Computed values

compound  symmetry  functional  root-mean-square Fermi velocity [10⁵ m/s]  ratio of the highest to the lowest plasma frequency
tetragonal CoGa4Ti5  P4/mmm, tetragonal  r²SCAN  3.37  1.79